Simulation summary

[r2SCAN meta-GGA] perovskite CaMnO3 (Pnma, no. 62) (remark: without scattering by spins): phononic thermal conductivity κ_ph parallel to the crystallographic a axis at 300 K from the BTE at the r2SCAN level = 8.73 W/mK, κ_lat,b (300 K, BTE, r2SCAN) = 8.62 W/mK, lattice contribution to the c-axis thermal conductivity at 300 K from Boltzmann transport theory at the r2SCAN level = 8.25 W/mK, isotopically pure average lattice thermal conductivity at 300 K (r2SCAN, BTE) = 8.60 W/mK, lattice contribution to the thermal conductivity at 300 K, maximized over direction (Boltzmann equation, r2SCAN functional) = 8.73 W/mK; vs experiment: thermal conductivity 3.5 W/(m K) (orthorhombic perovskite, undoped, approximate)